First-principles data

Within GGA-PBEsol, a W₂Mo(010) slab (Fmmm) (d_slab = 6.7 Å) is found to have an E_vac − EF of 4.92 eV.
a TiGeSi(110) slab (F222) (d_slab = 8.5 Å) was studied in GGA-PBE, where its E_vac − EF equals 4.00 eV.
A (001) film of Cu (about 11 Å thick, with Pd for the outermost Cu) was studied in PW91, where its E_vac − EF equals 5.19 eV.
A sheet of NbWMoS6 (Cm) (1 layer) was studied in vdW-DF-C09, where its E_vac − EF equals 6.00 eV.
The (10-10) surface of LiZrTa (P63/mmc) (16.5 Å film) was studied in r2SCAN+D3(BJ), where its E_vac − EF equals 3.40 eV.
Within GGA-PBE, an ordered RuGe₀.₅Si₀.₅(100) slab (P2₁) (d_slab = 4.8 Å) is found to have an E_vac − EF of 4.53 eV.
Within optB86b-vdW, a sheet of V₂TaNbAs₄Br₄ (remark: doubtful) is found to have an E_vac − EF of 4.14 eV.
Within GGA-PBE, the (100) surface of Sc2Ni2In (P4/mbm) (3.5 Å film) is found to have an E_vac − EF of 3.16 eV.
an In₂GaAl₃As₆(100) slab (C2/m) (d_slab = 6.8 Å) was studied in LDA, where its E_vac − EF equals 4.34 eV.
Within rev-vdW-DF2, a hexagonal WN(11-20) slab (P-6m2) (d_slab = 7.1 Å) is found to have an E_vac − EF of 4.79 eV. Experimentally, WN (phase not stated) has a work function of 5 eV (capacitor top electrode material).
Within GGA-PBEsol, a Co₄Pt₂Ni(100) slab (C2/m) (d_slab = 8.5 Å) is found to have an E_vac − EF of 4.98 eV.
A (110) film of In (about 10 Å thick, with Ag for the outermost In) was studied in GGA-PBE, where its E_vac − EF equals 4.17 eV.